{"compound": "B2 TiRu", "space_group": "Pm-3m", "method": "HSE06", "electronic density of states near the Fermi level (within about 0.4 eV) [states/eV per atom]": 0.153}